Mg3Zn4Si2 (P-62m) was studied in DFT (PBEsol), where its density of states within about 0.2 eV of the Fermi level equals 0.354 states/eV per atom.
Ni6Au2SnPb11 (Pm) was studied in HSE12, where its computed band gap equals 0.00 eV.
Within rev-vdW-DF2, TaTiPtSe6 (Cm) (remark: doubtful: this method may have relaxed the cell to another structure than the given one) is found to have a density of states within about 0.2 eV of the Fermi level of 0.515 states/eV per atom.
Hf4Ni4BiSb3 (Fmm2) was studied in r²SCAN+rVV10, where its density of states within about 0.4 eV of the Fermi level equals 0.542 states/eV per atom.
Within DFT (r2SCAN), ordered Ti0.25Hf0.75S1.5Se0.5 (R-3m) is found to have a density of 5.641 g/cm³, a mean distance to the nearest neighbour of 2.512 Å, a lattice constant a of 7.412 Å, a lattice constant c of 17.33 Å and a mean distance from the Hf site to its 6 nearest neighbours of 2.578 Å.
Li8Sn (I4/mmm) was studied in PET-OMat-S (machine-learned potential), where its volume equals 18.9 Å³/atom.
ordered In0.2Ga0.8N (Cm) was studied in DFT (r2SCAN), where its hole mass (harmonic mean over directions) equals 0.354 m_e.
Mg2Au2Ga (Immm) (+3% biaxial strain in the (010) plane) was studied in WC, where its density of states within about 0.2 eV of the Fermi level equals 0.314 states/eV per atom.
C20H20AsF6O4S12 (P-1) was studied in rVV10, where its computed band gap equals 0.00 eV.
Mo3Si4C7 (R3m) (under 5 GPa pressure) was studied in DFT (r2SCAN), where its volume equals 11.1 Å³/atom.
Within rVV10, Mn5In2Al (I4/mmm) is found to have an elastic constant C13 of 95.13 GPa, an elastic constant C33 of 154.3 GPa, an elastic constant C44 of 84.33 GPa, a largest spin moment on one atom of 2.393 μB, a magnetocrystalline anisotropy (positive for an easy axis) of 0.082 meV/atom and a magnetocrystalline anisotropy per volume (positive for an easy axis) of 0.895 MJ/m³.
Within hybrid DFT (HSE06), Ca2Zn2GeSn (P-6m2) is found to have a volume of 23.8 Å³/atom.
Ba2MgMnO6 (Fm-3m) was studied in DFT (PBEsol), where its volume equals 12.1 Å³/atom.
Cs2PtF6 (cesium hexafluoroplatinate(IV)) (Fm-3m) was studied in DFT (PBEsol), where its static dielectric constant equals 5.5.
K2In (P6/mmm) was studied in DFT (r2SCAN), where its elastic constant C13 equals 3.55 GPa, its elastic constant C33 equals 16.90 GPa, its elastic constant C44 equals 3.20 GPa, its Poisson's ratio (Hill average) equals 0.293, its longitudinal speed of sound in a polycrystal equals 2.541 km/s and its transverse speed of sound in a polycrystal equals 1.374 km/s.
Within rMS-RPBEl, TaAg8 (I4/mmm) (under 8 GPa pressure) is found to have a density of states within about 0.2 eV of the Fermi level of 0.381 states/eV per atom.
PbNbS3 (Pm-3m) was studied in DFT (r2SCAN), where its formation energy equals -0.74 eV/atom.
Within DFT (PBEsol), V2Cu (Fmmm) ((001) biaxial strain, ε∥ = +2.4%, ε⊥ = 0) (remark: doubtful: the k-mesh, or the interpolation on it, may be too coarse) is found to have a density of states within about 0.2 eV of the Fermi level of 0.873 states/eV per atom.
Within PET-OMat-S (machine-learned potential), ReB3 (rhenium triboride) (R-3m) is found to have a volume of 9.2 Å³/atom.
Within optB86b-vdW, NbW2Te6 (Cm) (remark: doubtful: it includes the strain energy of another functional's geometry) is found to have a formation energy of -0.17 eV/atom.
Within SevenNet-l3i5 (machine-learned potential), Cd3HgTe4 (R3m) is found to have a formation energy of -0.40 eV/atom.
SeO3 (selenium trioxide) (P6_322) was studied in TASK, where its reflectance at 589 nm equals 21.51 %, its refractive index at 589 nm equals 2.634, its extinction coefficient at 589 nm equals 0.468, its refractive index at 193 nm equals 2.310 and its extinction coefficient at 193 nm equals 0.473.
Within EAM (force field), WCo (Pm-3m) (remark: not the ground state) is found to have a volume of 13.8 Å³/atom.
Within DFT (PBEsol), TaTi2 (P63/mmc) is found to have a density of states within about 0.4 eV of the Fermi level of 1.674 states/eV per atom.